Calculated properties

tetragonal ordered Ca2Ir2GaSi0.5Ge0.5 (I4mm, #107) / GAM / computed band gap 0.00 eV
orthorhombic Sc3NiZn2 (Cmmm, #65), (010) slab, d_slab = 6.9 Å / MS-PBEl / computed band gap 0.00 eV
NbCu2 (P63/mmc) / DFT (r2SCAN) / computed band gap 0.00 eV
monoclinic ordered In0.4Ga0.6P0.4Sb0.6 (Cm, #8), (010) slab, d_slab = 4.2 Å / HISS+SOC / computed band gap 2.14 eV
orthorhombic FeCo2B (Pnma, #62) / hybrid DFT (HSE06) / computed band gap 0.00 eV
orthorhombic Ta2CN (Cmc21, #36), (110) slab, d_slab = 12.4 Å / WC / computed band gap 0.00 eV
orthorhombic Ag3GeS4 (Pmn21, #31), (010) slab, d_slab = 13.6 Å / DFT-PBEsol / computed band gap 0.00 eV
rhombohedral RbAlSbH (R3m, #160), (11-20) slab, d_slab = 17.5 Å / hybrid DFT (HSE06) / computed band gap 1.87 eV
TaAs (P63/mmc), (10-10) surface, 17.3 Å film / hybrid DFT (HSE06) / computed band gap 0.00 eV
orthorhombic La2YRhPd2Sn3 (Amm2, #38), (010) slab, d_slab = 19.6 Å / DFT-PBEsol / computed band gap 0.00 eV
trigonal SrSiV2O8 (P-3, #147) / BEEF-vdW / computed band gap 2.99 eV
orthorhombic BaPtZn3 (Cmc21, #36), (010) slab, d_slab = 12.0 Å / HISS / computed band gap 0.00 eV